crystal & case & method & remark & log10[uptake rate on Cu(111) / uptake rate on Si$_{3}$N$_{4}$] at 150 °C & log10[uptake rate on Cu(111) / uptake rate on Si$_{3}$N$_{4}$] at 250 °C & log10[uptake rate on Cu(111) / uptake rate on Si$_{3}$N$_{4}$] at 350 °C \\
\hline
bare Cu(111) against amorphous Si$_{3}$N$_{4}$ having 4.3 NH$_{2}$ and 4.3 NH sites per nm² & initial uptake of pentakis(dimethylamido)tantalum with no inhibitor, precursor partial pressure 10 Pa & transition-state theory on optB88-vdW//r²SCAN+rVV10 (no better than guessing on published processes) & r2SCAN+rVV10 missed its lab check on sticking probabilities; first steps on ideal surfaces, not a film's selectivity; one patch of a glass that a learned potential made; the slab has a lower form; this approach missed its lab check on selectivity; uptake on Cu(111) may be too high & 0.5 & 1.6 & 2.1 \\